## Ag31Pb2Cu16O4(PO4)15 [P1, no. 1]
HSE06 hybrid DFT results
theoretical energy band gap: 1.06 eV

## Mo2FeB2 [P4/mbm], (201) surface, slab: large
BEEF-vdW, on RPBE's structures results
adsorption energy ΔE_C calculated with the BEEF-vdW functional: 1.33 eV
adsorption energy ΔE_O calculated with the BEEF-vdW functional: -1.23 eV
BEEF-vdW adsorption energy of C relative to that of O: 2.56 eV